At the DFT (r2SCAN) level, cubic Laves phase PrOs₂ shows a field gradient Vzz (Os) of -23.3 ×10²¹ V/m², a field gradient's asymmetry (Os) of 0.00, a quadrupole coupling size (Os) of 485 MHz and a highest NQR line (Os) of 242 MHz. According to DFT (r2SCAN), CaTaVIr2 [I-4m2] has a field gradient Vzz (Ir) of -26.0 ×10²¹ V/m², a field gradient's asymmetry (Ir) of 0.00, a quadrupole coupling size (Ir) of 514 MHz and a highest NQR line (Ir) of 257 MHz. According to DFT (r2SCAN), Zr₂Au₂Ga₃ [#63] has a field gradient Vzz (Au) of 15.9 ×10²¹ V/m², a field gradient's asymmetry (Au) of 0.20, a quadrupole coupling size (Au) of 210 MHz and a highest NQR line (Au) of 106 MHz. According to DFT (r2SCAN), SrPt₂ZnIn [#119] has a field gradient Vzz (Pt) of -19.0 ×10²¹ V/m² and a field gradient's asymmetry (Pt) of 0.25. According to DFT (r2SCAN), Ca3IrAl3Si2 [P-62m] has a field gradient Vzz (Ir) of -16.6 ×10²¹ V/m² and a field gradient's asymmetry (Ir) of 0.00. At the DFT (r2SCAN) level, La₂Pd₃PtIn₂ [#156] shows a field gradient Vzz (Pt) of 11.9 ×10²¹ V/m² and a field gradient's asymmetry (Pt) of 0.00. At the DFT (r2SCAN) level, FeCo₂Ir [#123] shows a field gradient Vzz (Ir) of -0.54 ×10²¹ V/m², a field gradient's asymmetry (Ir) of 0.00, a quadrupole coupling size (Ir) of 10.6 MHz and a highest NQR line (Ir) of 5.29 MHz. At the DFT (r2SCAN) level, VCo₄Pt [#191] shows a field gradient Vzz (Pt) of 13.0 ×10²¹ V/m² and a field gradient's asymmetry (Pt) of 0.00. According to DFT (r2SCAN), Li₂HgO₂ [#139] has a field gradient Vzz (Hg) of -75.3 ×10²¹ V/m² and a field gradient's asymmetry (Hg) of 0.00. According to DFT (r2SCAN), Ag₃IrBr₂F₆ [#12] has a field gradient Vzz (Ir) of 27.7 ×10²¹ V/m², a field gradient's asymmetry (Ir) of 0.56, a quadrupole coupling size (Ir) of 546 MHz and a highest NQR line (Ir) of 287 MHz. At the DFT (r2SCAN) level, La₂PtAg₃ [#25] shows a field gradient Vzz (Pt) of 27.3 ×10²¹ V/m² and a field gradient's asymmetry (Pt) of 0.62. At the r2SCAN+rVV10 level, Y2AuSb4 [P-4m2] shows a field gradient Vzz (Au) of 5.72 ×10²¹ V/m², a field gradient's asymmetry (Au) of 0.00, a quadrupole coupling size (Au) of 75.6 MHz and a highest NQR line (Au) of 37.8 MHz.